Simulation summary

La₅Y₂In (Fmm2) by DFT (r2SCAN) → plasma energy 1.94 eV, rms Fermi velocity ⟨v_F²⟩^(1/2) 1.78 ×10⁵ m/s, figure of merit ρ_0λ 25.0 ×10⁻¹⁶ Ω m², minimum plasma frequency 1.59 eV, largest principal plasma frequency 2.10 eV, ρ_0λ along the best axis 21.4 ×10⁻¹⁶ Ω m²
Sr₈Rh₃IrO₁₆ (I4̄) by DFT (r2SCAN) → mean atomic volume 13.8 A^3/atom
PbPdIrO₆ (P3̄1c) by DFT (r2SCAN) → magnetization M 0.00 Bohr magnetons per atom
K₂PuSi₂O₆ (R3̄m) by r2SCAN shifted to the HSE06 gap → refractive index n (λ → ∞) 1.83, high-frequency dielectric constant ε_∞ 3.35, refractive index n (λ = 589 nm) 1.91, optical birefringence (λ → ∞) 0.014, birefringence at a wavelength of 589 nm 0.025, Abbe coefficient 11
Y₃ScS₄ (Cmmm) by hybrid DFT (HSE06) → calculated energy band gap 0.00 eV
Co₃O₅F (Pmn2₁) by hybrid DFT (HSE06) → size of the largest magnetic moment inside any cobalt atomic sphere 0.49 μB, size of the largest magnetic moment inside any oxygen atomic sphere 0.44 μB
Sc₂RhAl (P4/mmm) by DFT (r2SCAN) → real part of the dielectric constant at a wavelength of 633 nm 0.34, imaginary permittivity ε″ at 633 nm 18
NiAu₆Zn₃ (P2₁/m) by DFT (r2SCAN) → DOS(E_F) 0.35 per eV per atom
Zr₃OsCu (Cmcm) by DFT (r2SCAN) → bare conduction-electron plasma energy E_p 3.19 eV, minimum unscreened ħω_p over polarizations 2.68 eV, lowest plasmon energy 17.32 eV, opaque-surface solar absorptance α_sol 41 %, light transmittance τ_v of a 10 nm layer 21 %, width of the hyperbolic frequency range 0.00 eV
ZnAuO2 (R-3m) by DFT (r2SCAN) → formation energy per atom -0.81 eV atom⁻¹
YFeRuGe₂ (I4̄m2) by DFT (r2SCAN) → N_4d(E_F) of Y in states/(eV·Y atom) 0.46, N_3d(E_F) of Fe in states/(eV·Fe atom) 0.90, N_4d(E_F) of Ru in states/(eV·Ru atom) 0.66, N_4s(E_F) of Ge in states/(eV·Ge atom) 0.015, N_4p(E_F) of Ge in states/(eV·Ge atom) 0.13
Cs₂BaCdBr₆ (P2₁/c) by r2SCAN+rVV10 → mean Cs Bader volume 40.7 Å^3, mean Ba Bader volume 27.4 Å^3, mean Cd Bader volume 16.8 Å^3, mean Br Bader volume 42.7 Å^3
C6H4Cl2N2O (C2/c) by r2SCAN+rVV10 → CBM effective mass 7.40 m_e
MgCdGe₂P₄ (I4̄) by hybrid DFT (HSE06) → calculated energy band gap 2.18 eV
BaPdZrS3 (P21/m) by DFT (r2SCAN) → shear modulus 25.7 GPa, elastic modulus 68.0 GPa, Poisson's coefficient ν 0.32, mass per unit volume 5.33 g/cc, incompressibility K 59.3 GPa, A^U 3.4
Sr3CuSb2O9 (C2/m) by DFT (r2SCAN) (remark: elastically unstable) → mass per unit volume 6.18 g/cc